Computed values

crystal, case, method, remark, band centre of the majority-spin V d states in the conduction band above the VBM [eV], lower edge of the majority-spin V d band in the conduction band relative to the VBM [eV], "upper edge of the majority-spin V d band in the conduction band, above the VBM [eV]", "occupancy of the V d level in the conduction band, majority spin [%]", PDOS weight on V of the majority-spin V-d conduction-band level [%]
SiGe (F-43m) with V on 1.56% of the Ge sites (3.7×10²⁰ cm⁻³), "ordered alloy, periodic array of neutral dopants, at the undoped r2SCAN lattice, no spin-orbit coupling", LAK on r2SCAN geometries, not checked against measurements, 1.50, 1.21, 1.82, 0.0, 43
HfS2 (P-3m1) with 4.17% V substitution for Hf (6.2×10²⁰ cm⁻³), "layered bulk, neutral dopants in a periodic supercell, undoped r2SCAN+rVV10 lattice parameters, without SOC", TASK on r2SCAN+rVV10 geometries, not checked against measurements, 2.47, 2.34, 2.54, 0.0, 38